Within r2SCAN, diffusion of the Nb_Al-V_Al complex in face-centered cubic aluminum (path: the lowest for long-range travel) (remark: the same calculation in PBEsol missed its lab check) is found to have a volume of migration, defined as +∂Em/∂p of -0.6 Å3, a rate of change of the diffusion barrier with equibiaxial tensile strain in the (111) plane, lowest value over orientations of -10 meV/%, a dE_m/dε for in-plane biaxial strain, (111) plane (ε > 0 in tension, max. over orientations) of 18 meV/%, a min. dE_m/dε over orientations (uniaxial stress ∥ [100], tensile ε > 0) of -88 meV/% and a (∂Em/∂ε)_max over orientations, uniaxial stress along [100], tension positive of 46 meV/%.

a shorted metal-ferroelectric-metal structure of Pca2_1 ZrO2(001) with N-terminated TaN(111) as top and bottom electrodes (8 cation planes thick, rock-salt TaN strained to fit the film, abrupt single-domain model, polarization counted from cubic fluorite, polarity named as it started, at the interface that the polarization points toward) was studied in r2SCAN+rVV10 (remark: not checked against measurements; the film didn't stay uniform, so its phase and any polarization are only the starting ones; an electrode reconstructed; the film reconstructed here), where its interfacial O–Ta contact density (O in the film, Ta in the electrode) equals 2.5 per nm², its closest O(film)···Ta(electrode) contact equals 2.10 angstrom, its average length of interfacial contacts between O atoms of the film and Ta atoms of the electrode equals 2.10 angstrom, its interfacial Zr–N contact density (Zr in the film, N in the electrode) equals 17.5 per nm², its closest Zr(film)···N(electrode) contact equals 2.15 angstrom and its average length of interfacial contacts between Zr atoms of the film and N atoms of the electrode equals 2.48 angstrom.